Simulation summary

With r2SCAN meta-GGA, we obtain for Sc₂Mn₃Co in C2/m, monoclinic an enthalpy of formation of -0.16 eV atom⁻¹.
Calculations on Mg17CoAl11 in Cm with r2SCAN meta-GGA yield an average Bader volume of Mg of 8.0 Å3, an average Bader volume of Co of 40.4 Å3 and an average Bader volume of Al of 34.7 Å3.
With r2SCAN meta-GGA, we obtain for YScPtCu in Amm2 a 4d-projected electron count per Y site in the occupied bands of 2.2, an occupied Y 4d band center relative to the Fermi level of -2.39 eV, a 3d-projected electron count per Sc site in the occupied bands of 1.7, an occupied Sc 3d band center relative to the Fermi level of -2.07 eV, a 5d-projected electron count per Pt site in the occupied bands of 9.0 and an occupied Pt 5d band center relative to the Fermi level of -3.68 eV.
With r2SCAN+rVV10, we obtain for C₁₃H₁₄N₂O₆S in P-1, triclinic a density of states effective mass for electrons of 6.6 mₑ, a NC (300 K) of 4.3e+20 cm^-3, an energy separation to the next conduction band of 0.06 eV, a hole effective mass mh* of 13 mₑ, a m*_DOS,h of 8.1 mₑ and a VB effective density of states at 300 K of 5.8e+20 cm^-3.
With r2SCAN+rVV10, we obtain for Yb₃SbBr₃ in Pm-3m, cubic a lightness (L*) of 53, a CIELAB a* of -3, a CIELAB yellow-blue coordinate b* of 2 and a chroma (C*ab) of 4.
Calculations on AgCd2GaSe2S2 in Pm with r2SCAN+rVV10 yield a ratio of absorption cross-section to particle volume for a small sphere suspended in water at wavelengths of 400 to 700 nm of 4.4 μm²/μm³ and a ratio of absorption cross-section to particle volume for a small sphere suspended in water at wavelengths of 700 to 1350 nm of 1.6 μm²/μm³.
With r2SCAN+SOC, we obtain for LuGeTe₃ in P-31m, trigonal an energy separation of the spin-split valence bands of 0.00 meV, a linear spin-splitting coefficient for holes of 0.00 eV Å, a magnitude of the conduction-band spin splitting of 0.00 meV and a linear spin-splitting coefficient of the conduction band of 0.00 eV Å.
Calculations on HoMgSn in I4/mmm with r2SCAN meta-GGA yield an enthalpy of formation of -0.66 eV atom⁻¹.
Calculations on Tb3Os in Pnma with r2SCAN meta-GGA yield a plasma frequency of 2.05 eV, a square root of the mean-square Fermi velocity of 2.61 ×10⁵ m/s, a ρλ of 33.3 ×10⁻¹⁶ Ω m², a lowest plasma frequency ωp of 1.99 eV, a plasma frequency along the direction where it is highest of 2.13 eV and a ρ0λ along the best axis of 31.9 ×10⁻¹⁶ Ω m².
With r2SCAN meta-GGA, we obtain for MgPd₃Sb in P2/m, monoclinic a main component Vzz of the EFG tensor at Mg of 0.76 ×10²¹ V/m², an EFG asymmetry (Mg) of 0.00, a Mg quadrupolar coupling constant CQ (absolute value) of 3.65 MHz, a highest ν_NQR(Mg) of 1.09 MHz, a main component Vzz of the EFG tensor at Sb of 13.8 ×10²¹ V/m² and an EFG asymmetry (Sb) of 0.75.
Calculations on Ba₅Pt₂GaO₁₁ in Pnma, orthorhombic with HSE06 hybrid DFT yield a calculated minimum vertical gap between the valence and conduction bands of 0.76 eV.
Calculations on La₂Mg₂In₃ in Cmcm, orthorhombic with r2SCAN meta-GGA yield a La 5d projected DOS at the Fermi level (states/eV per La atom) of 0.61, a La 4f projected DOS at the Fermi level (states/eV per La atom) of 0.056, an In 5s projected DOS at the Fermi level (states/eV per In atom) of 0.013 and an In 5p projected DOS at the Fermi level (states/eV per In atom) of 0.29.